Computed values

r²SCAN predicts that MoNbTi (No. 107) has an imaginary part of the interband dielectric function at 3 eV of 19 and an imaginary part of the interband dielectric function at 5 eV of 14. r2SCAN+rVV10 predicts that Sn4AsTe2Se (P2/m) has an imaginary part of the interband dielectric function at 0.5 eV of 32, an imaginary part of the interband dielectric function at 0.75 eV of 9.6, an imaginary part of the interband dielectric function at 1 eV of 10, an imaginary part of the interband dielectric function at 1.25 eV of 33, an imaginary part of the interband dielectric function at 1.5 eV of 65 and an imaginary part of the interband dielectric function at 2 eV of 47.